First-principles data

With TM, we obtain for a neutral P vacancy in Al3N2P (space group I-4m2) (54-atom cell) a calculated largest energy gap near the Fermi level of 0.601 eV and a calculated electronic gap between occupied and empty levels of 0.000 eV.